At the LAK level, AlPb (P4/mmm) (remark: doubtful) shows a DOS within ~0.4 eV of E_F of 0.535 states/eV per atom.